Simulation summary

## gaseous InEt2, name: diethylindium
ωB97M-V without VV10//ωB97X-D3(BJ) results
remark: not checked against measurements
mean static electronic polarisability: 15.6 Å^3

## gaseous Rh(O)H, name: hydridooxorhodium
ωB97M-V without VV10//ωB97X-D3(BJ) results
remark: not checked against measurements
mean static electronic polarisability: 6.14 Å^3

## gaseous Ga(OEt)2, name: diethoxogallium
ωB97M-V without VV10//ωB97X-D3(BJ) results
remark: not checked against measurements
mean static electronic polarisability: 14.3 Å^3

## gaseous LuBr2, name: lutetium dibromide
ωB97M-V without VV10//ωB97X-D3(BJ) results
remark: not checked against measurements
mean static electronic polarisability: 16.2 Å^3

## gaseous Au(N2), name: (dinitrogen)gold
ωB97M-V without VV10//ωB97X-D3(BJ) results
remark: not checked against measurements
mean static electronic polarisability: 7.42 Å^3

## gaseous InHMeCl, name: chlorohydrido(methyl)indium
ωB97M-V without VV10//ωB97X-D3(BJ) results
remark: not checked against measurements
mean static electronic polarisability: 9.61 Å^3

## gaseous SiCl2(NHMe2), name: dichloro(dimethylamine)silicon
ωB97M-V without VV10//ωB97X-D3(BJ) results
remark: not checked against measurements
mean static electronic polarisability: 14.4 Å^3

## gaseous ReO2Br, name: bromodioxorhenium
ωB97M-V without VV10//ωB97X-D3(BJ) results
remark: not checked against measurements
mean static electronic polarisability: 9.54 Å^3

## gaseous SrCp2, name: bis(cyclopentadienyl)strontium
ωB97M-V without VV10//ωB97X-D3(BJ) results
remark: not checked against measurements
mean static electronic polarisability: 20.6 Å^3

## gaseous ZrF2(OH), name: difluoro(hydroxo)zirconium
ωB97M-V without VV10//ωB97X-D3(BJ) results
remark: not checked against measurements
mean static electronic polarisability: 7.57 Å^3

## gaseous Ir(CO)(PF3), name: carbonyl(trifluorophosphine)iridium
ωB97M-V without VV10//ωB97X-D3(BJ) results
remark: not checked against measurements
mean static electronic polarisability: 12.6 Å^3

## gaseous Al(CF3)Cl2, name: dichloro(trifluoromethyl)aluminium
ωB97M-V without VV10//ωB97X-D3(BJ) results
remark: not checked against measurements
mean static electronic polarisability: 9.78 Å^3